NiSi (nickel monosilicide) in Pnma, Co diffusion by exchange with a vacancy, replacing nickel, paired with a nickel vacancy, b the shortest and c the longest axis
functional: optB86b-vdW on r²SCAN geometries
remark: the same calculation in r2SCAN missed its lab check
Ea for diffusion at constant cv: 2.51 eV

Ti3SiC2 (titanium silicon carbide) in P6_3/mmc, Al diffusion by exchange with a vacancy, on the Si sublattice, in a pair with one Si vacancy
functional: optB86b-vdW on r²SCAN geometries
remark: the same calculation in r2SCAN missed its lab check
Ea for diffusion at constant cv: 1.02 eV